Simulation summary

ZnMgSe$_2$ (P$\bar{4}$m2), Na$_{\mathrm{i}}$ defect, alloy with an ordered atomic arrangement; DD-RSH-CAM; shortest Na–Zn bond length, q = +1 2.73 Å